Calculated properties

r2SCAN ΔSCF predicts that an O atom (neighbours Ga at 1.90 Å (which has 4 O), Zn at 1.92 Å (4 O), Zn at 1.96 Å (4 O), In at 2.62 Å (5 O); 2.5 Å from the defect) at interstitial H (charge -1; as H on metal; nearest metals Zn at 1.7 Å, Ga at 1.7 Å, Zn at 2.7 Å, Ga at 3.2 Å and Ga at 3.2 Å) in amorphous InGaZnO₄ (remark: not checked against measurements; a learned potential made the glass; usually not the lowest form at this charge; without the cell's charged background, about 0.2 eV higher per unit of positive charge) has a ΔBE(O 1s) relative to the O mean in the defect-free film of -0.26 eV.